DFT results

amorphous InGaZnO4 (cooled at 3 K/ps), O atom (bonded to 2 In, 1 Ga and 1 Zn at 1.91 to 2.20 Å), defect-free, quenched sample 4 by LAK on r2SCAN geometries (remark: such values missed their lab check; a learned potential made the glass) => ¹⁷O quadrupolar coupling constant C_Q 1.12 MHz